## manganese aluminum telluride MnAl2Te4 (I-42m, No. 121), (101) face
r2SCAN+rVV10 results
surface energy γ: 0.53 J m⁻²

## YMn2O5 (Pbam)
r2SCAN+U results
computed minimum direct energy gap: 1.80 eV
measured: optical gap 1.21 eV

## La-Ni-Cu compound La2NiCu3 (Imm2, No. 44)
r2SCAN results
bulk modulus B0: 77 GPa

## Cd2Ge2Sb3P (C2), (001) surface
r2SCAN+rVV10 results
remark: may be polar
surface energy γ: 0.65 J m⁻²